First-principles data

Formula, Symmetry, Method, Remark, Result, experiment
Al₄PdRhFe₂, "R-3m, rhombohedral", r2SCAN+rVV10, -, magnetic moment per atom 0.0 μB/atom, -
SnGaInGe₂Te, "Pmma, orthorhombic", r2SCAN+rVV10, -, cell volume per atom 29 Å³ per atom, -
CrFeBa₂O₅, "P4/nmm, tetragonal", r2SCAN+U, -, cell volume per atom 14 Å³ per atom, -
AlFeCr, "P4/nmm, tetragonal", r2SCAN meta-GGA, -, E_form -0.2 eV/atom, -
MgCN₂, "Pnma, orthorhombic", the RPA on the volume (on r2SCAN's orbitals), -, RPA atomic volume 10.50 Å³ per atom, -
AlCo₂LaO₅, "P-1, triclinic", HSE06 hybrid DFT, the magnetic order is undecided, magnetic moment per atom 0.0 μB/atom, -
Hf₆Ge, "I4/mcm, tetragonal", r2SCAN meta-GGA, -, ρ 12.67 g/cm³; energy above the convex hull of competing phases 112 meV atom⁻¹; E_coh 6.20 eV/atom; total density of states (TDOS) at E_F 0.80 per eV per atom, -
Ta₂Si, "I4/mcm, tetragonal", r2SCAN meta-GGA, -, ρ 13.49 g/cm³; E_coh 7.47 eV/atom; total density of states (TDOS) at E_F 0.475 per eV per atom, density 13.54 g/cm³ (X-ray)